Simulation summary

GeSi2 (space group I-4m2, no. 119)
functional: DFT (PBE)
unit-cell parameter a: 3.939 Å
cell length c: 16.66 Å
volumetric mass density: 3.309 g/cm3
average nearest-neighbor distance: 2.402 Å
shortest distance between non-H atoms: 2.384 Å

ThGeTe (space group I4/mmm), Sn substituting for Ge, 25% Sn
functional: DFT (r2SCAN)
unit-cell parameter a: 4.269 Å
cell length c: 18.46 Å
doped-site bond distance d_avg, averaged over the 8 nearest neighbours: 3.108 Å
volume change per atom: 2.160 %

CoMoNiSi3 (space group R3m, no. 160)
functional: DFT (PBEsol)
unit-cell parameter a: 3.769 Å
cell length c: 19.52 Å
volumetric mass density: 6.176 g/cm3
average nearest-neighbor distance: 2.326 Å
closest atom–atom distance: 2.303 Å

W7Ta (space group P-4m2)
functional: DFT (r2SCAN)
unit-cell parameter a: 5.082 Å
cell length c: 5.085 Å
volumetric mass density: 18.56 g/cm3
average nearest-neighbor distance: 2.613 Å
average distance between Ta and its 14 nearest neighbours: 2.953 Å

IrPtSi2 (space group P21/m, no. 11)
functional: DFT (PBEsol)
unit-cell parameter a: 5.420 Å
lattice parameter b: 3.550 Å
cell length c: 6.035 Å

CGe2Si4 (space group Cm, no. 8)
functional: DFT-LDA
unit-cell parameter a: 12.13 Å
lattice parameter b: 3.631 Å
cell length c: 10.91 Å
interaxial angle β in the conventional cell: 95.45 °

Pb3SnS4 (space group P4/mmm), Tl substituting for Sn, 1 in 4
functional: DFT (r2SCAN)
unit-cell parameter a: 4.200 Å
cell length c: 11.89 Å
doped-site bond distance d_avg, averaged over the 6 nearest neighbours: 3.123 Å
volume change per atom: 0.162 %

Mo2Si6W (space group C222, no. 21)
functional: DFT (r2SCAN)
unit-cell parameter a: 4.584 Å
lattice parameter b: 7.934 Å
cell length c: 6.588 Å